tetragonal AlInSc2N4 (P4mm, #99)
functional: LDA
computed smallest direct gap: 0.357 eV

tetragonal CdCaF4 (I4_1/amd, #141)
functional: r²SCAN
lowest optical phonon at the zone centre (negative if imaginary): 93.87 cm⁻¹
mean electronic relative permittivity: 2.401
long-wavelength refractive index (mean over directions): 1.550
birefringence (extraordinary less ordinary index): 0.002

triclinic Zn6Se2Te3S (P1, #1)
functional: DSH
computed band gap: 2.44 eV

orthorhombic AgLiO (Cmmm, #65)
functional: r²SCAN+D3(BJ)-ATM
density of states within about 0.4 eV of the Fermi level: 0.089 states/eV per atom

tetragonal bismuth oxyselenide (I4/mmm, #139), ε_[100] = +1%, uniaxial
functional: HSE06
computed band gap: 0.98 eV

orthorhombic CoZrMg (Cmcm, #63), at 6 GPa
functional: EAM (force field)
remark: doubtful: it relaxed to a cell whose proportions differ from the given one's by over 8%
lowest optical phonon at the zone centre (negative if imaginary): 103.9 cm⁻¹

cubic AlPd3 (Pm-3m, #221), lattice fixed to that of Pd3In
functional: HSE06
computed band gap: 0.00 eV

MgCdSe2 (P-4m2), +1.5% biaxial strain in the (100) plane
functional: LDA
volume: 26.8 Å³/atom